V2Ta3B6 [Cmmm, No. 65]
functional: DFT-r2SCAN
Ta 5d PDOS at EF (states/eV/Ta atom): 0.37
V 3d PDOS at EF (states/eV/V atom): 0.81
B 2p PDOS at EF (states/eV/B atom): 0.056

ZnAgPd2Sc4 [R-3m, No. 166]
functional: DFT-r2SCAN
unscreened plasma frequency: 4.68 eV
Fermi velocity vF (rms): 4.97 ×10⁵ m/s
interconnect figure of merit ρλ: 11.8 ×10⁻¹⁶ Ω m²
lowest plasma frequency ωp: 4.50 eV
largest principal value of ωp: 4.76 eV
resistivity scaling figure of merit ρλ for the best axis: 11.4 ×10⁻¹⁶ Ω m²